Computed values

When Pb6CdZnSe8 (space group P2/m) (+3% biaxial strain in the (001) plane, other dimensions held) is calculated with PBE, the energy relative to the unstrained structure is 11.67 meV atom⁻¹ and the mean in-plane stress σ_∥ (positive = tensile) is 2.038 GPa.
When pre-perovskite lead titanate (space group #87) (+0.75% biaxial strain in the (001) plane) is calculated with PET-MAD-S 1.6 (machine-learned potential), the energy relative to the unstrained structure is 0.467 meV atom⁻¹ and the mean in-plane stress σ_∥ (positive = tensile) is 0.672 GPa.
When Al6P3As2Sb (space group #5) (+2.4% shear strain between [010] and [001]) is calculated with GFN1-xTB (tight binding), the energy relative to the unstrained structure is 1.654 meV atom⁻¹ and the shear component of the stress tensor is 1.008 GPa.
When RuNiGeSi (space group Pmn21) (-1% uniaxial strain along [100]) is calculated with MACE-MPA-0 (machine-learned potential), the energy relative to the unstrained structure is 0.470 meV atom⁻¹ and the axial stress under uniaxial loading (tensile positive) is -1.113 GPa.
When Mg2CdZnO4 (space group #99) (+1.6% uniaxial strain along [110], other dimensions held) is calculated with PBEsol, the energy relative to the unstrained structure is 1.778 meV atom⁻¹ and the axial stress under uniaxial loading (tensile positive) is 3.610 GPa.
When ZrTi3O8 (space group #115) (+1.5% uniaxial strain along [110]) is calculated with GFN1-xTB (tight binding), the energy relative to the unstrained structure is 1.106 meV atom⁻¹ and the axial stress under uniaxial loading (tensile positive) is 2.144 GPa.
We ran CHGNet 0.3.0 (machine-learned potential) on SnSiO4 (space group Cmmm) (+1.8% shear strain between [100] and [001]) and found that its energy relative to the unstrained structure is 1.304 meV atom⁻¹ and its shear component of the stress tensor is 2.301 GPa.
When NaNbO3 (space group R3c) (+2.4% biaxial strain in the (0001) plane, other dimensions held) is calculated with PET-OMat-S (machine-learned potential), the energy relative to the unstrained structure is 10.31 meV atom⁻¹ and the mean in-plane stress σ_∥ (positive = tensile) is 4.988 GPa.
We ran PET-OMAD-S (machine-learned potential) on Zr2N (space group P42/mnm) (+1.2% uniaxial strain along [001]) and found that its energy relative to the unstrained structure is 1.980 meV atom⁻¹ and its axial stress under uniaxial loading (tensile positive) is 3.300 GPa.
We ran PET-OMat-S (machine-learned potential) on a 2D sheet of ZrVSe2Te2 (+0.8% biaxial strain in its plane) and found that its energy relative to the unstrained structure is 0.893 meV atom⁻¹ and its mean in-plane 2D stress (positive = tensile) is 0.452 N/m.
We ran PET-OMat-S (machine-learned potential) on Ba2SrCaTi4O12 (space group #139) (+1% biaxial strain in the (110) plane) and found that its energy relative to the unstrained structure is 2.275 meV atom⁻¹ and its mean in-plane stress σ_∥ (positive = tensile) is 2.872 GPa.
When Al2AsSb (space group #160) (+0.75% biaxial strain in the (0001) plane) is calculated with PBE, the energy relative to the unstrained structure is 1.065 meV atom⁻¹ and the mean in-plane stress σ_∥ (positive = tensile) is 0.885 GPa.
We ran Stillinger-Weber (force field) on zinc-blende ZnS (space group #216) (+1.5% biaxial strain in the (001) plane) and found that its energy relative to the unstrained structure is 2.254 meV atom⁻¹ and its mean in-plane stress σ_∥ (positive = tensile) is 1.217 GPa.
When W2SSe3 (space group #31) (-2.25% biaxial strain in the (001) plane, other dimensions held) is calculated with GFN1-xTB (tight binding), the energy relative to the unstrained structure is 12.89 meV atom⁻¹ and the mean in-plane stress σ_∥ (positive = tensile) is -5.262 GPa.
We ran PET-OMAD-S (machine-learned potential) on InGa3P4 (space group #160) (-1.5% biaxial strain in the (0001) plane) and found that its energy relative to the unstrained structure is 4.866 meV atom⁻¹ and its mean in-plane stress σ_∥ (positive = tensile) is -2.489 GPa.
We ran PBEsol on HfZrO4 (space group Pc) (-2.4% biaxial strain in the (001) plane) and found that its energy relative to the unstrained structure is 16.05 meV atom⁻¹ and its mean in-plane stress σ_∥ (positive = tensile) is -9.475 GPa.
We ran PET-OMat-S (machine-learned potential) on Nb2VRe (space group P2/m) (-1% uniaxial strain along [010]) and found that its energy relative to the unstrained structure is 0.736 meV atom⁻¹ and its axial stress under uniaxial loading (tensile positive) is -1.511 GPa.
When Li3In (space group #225) (+3% uniaxial strain along [110]) is calculated with SevenNet-0 (machine-learned potential), the energy relative to the unstrained structure is 0.801 meV atom⁻¹ and the axial stress under uniaxial loading (tensile positive) is 0.590 GPa.
When CaIn2Si2 (space group #99) (+3% biaxial strain in the (001) plane, other dimensions held) is calculated with MACE-MPA-0 (machine-learned potential), the energy relative to the unstrained structure is 9.324 meV atom⁻¹ and the mean in-plane stress σ_∥ (positive = tensile) is 1.637 GPa.
We ran SevenNet-l3i5 (machine-learned potential) on Zr2Al (space group #140) (-0.5% biaxial strain in the (001) plane) and found that its energy relative to the unstrained structure is 0.388 meV atom⁻¹ and its mean in-plane stress σ_∥ (positive = tensile) is -0.588 GPa.
We ran MACE-MPA-0 (machine-learned potential) on yttrium nickel borocarbide (space group #139) (-3% uniaxial strain along [001]) and found that its energy relative to the unstrained structure is 6.461 meV atom⁻¹ and its axial stress under uniaxial loading (tensile positive) is -6.257 GPa.
When SnSi3O8 (space group #12) (-2% uniaxial strain along [010]) is calculated with rigid-ion Morse (force field), the energy relative to the unstrained structure is 4.336 meV atom⁻¹ and the axial stress under uniaxial loading (tensile positive) is -7.797 GPa.
When TlSbO2 (space group #99) (-2.25% biaxial strain in the (001) plane) is calculated with PBEsol+D3(BJ), the energy relative to the unstrained structure is 10.47 meV atom⁻¹ and the mean in-plane stress σ_∥ (positive = tensile) is -4.427 GPa.
When β-yttrium disilicate (space group #12) (+1% uniaxial strain along [001], other dimensions held) is calculated with PBE, the energy relative to the unstrained structure is 0.697 meV atom⁻¹ and the axial stress under uniaxial loading (tensile positive) is 1.859 GPa.